Calculated properties

According to PBEsol, InGa3Sb2Bi2 [C2, no. 5] has a density of states within about 0.4 eV of the Fermi level of 0.073 states/eV per atom and an energy of mixing from In2SbBi and Ga2SbBi in the I-42d structure of 5.684 meV/atom.

At the r²SCAN level, Ti3Pt5 [P4/mmm, no. 123] shows a lattice constant a of 3.317 Å, a lattice constant c of 11.36 Å, a density of 14.87 g/cm³, a mean distance to the nearest neighbour of 2.661 Å and a shortest distance between two atoms of 2.607 Å.

At the MS0 level, TiRu3Al2(11-20) surface [P-3m1, no. 164] (8.5-Å-thick slab) (remark: doubtful: it includes the strain energy of another functional's geometry) shows a surface energy of 2.66 J/m2.

According to r²SCAN, ScAgSn(11-20) surface [P-6m2, no. 187] (11.7-Å-thick slab) has a surface energy of 1.12 J/m2.

At the vdW-DF2 level, the neutral Vac_{Ga} defect (site 7 of 7) in Ga7P4As2Sb [Cm, no. 8] (42-atom supercell) (remark: doubtful) shows a net spin moment of the cell of 1.005 μB.

According to r2SCAN+SOC, a neutral Y interstitial in Y3Pd12Bi [P4/mmm] (32-atom cell, from the pure elements) has a formation energy of 4.06 eV.

At the PBEsol level, NaLuPo2 [R-3m] shows a static dielectric constant of 18.2.

According to r²SCAN, CsCrVCl6 [P312, no. 149] has a volume of 30.1 Å³/atom.

According to PET-OMat-S (machine-learned potential), TaMoNiAl [F-43m, no. 216] has a formation energy of -0.15 eV/atom.

At the HSE06 level, FrRbO4 [C2/m] (remark: doubtful: it includes the strain energy of another functional's geometry) shows a formation energy of -0.44 eV/atom.

At the HSE06 level, the N_{O} defect (site 3 of 7) in La2Zr2GeO9 [C2/m, no. 12] (substituted fraction x = 1/18) shows a lattice constant a of 17.56 Å, a lattice constant b of 6.159 Å, a lattice constant c of 7.898 Å, a mean distance from the doped site to its nearest neighbour of 1.816 Å and a change in volume per atom of 0.768 %.

At the BEEF-vdW level, the (101) surface of AcZnAsO [P4/nmm] (3.8 Å film) shows an electron affinity of 2.74 eV.

At the HISS level, AgOF(0 1 0) surface [C2/m, no. 12] (9.6-Å-thick slab) (remark: doubtful: the cells may be in different spin or electronic states, so their differences needn't come from the stated change) shows a computed smallest direct gap of 1.346 eV.

At the rVV10 level, an isolated sheet of Sn2PtS4Se2 [Cm, no. 8] (2L) shows a cleavage energy of 0.42 J/m2.

At the r2SCANh level, HP2-silicon disulfide shows a computed widest gap near the Fermi level of 3.911 eV and a computed gap between filled and empty levels of 3.911 eV.

At the HSE06 level, Ta2V2CN3(11-20) surface [P3m1, no. 156] (4.7-Å-thick slab) shows a computed band gap of 0.00 eV.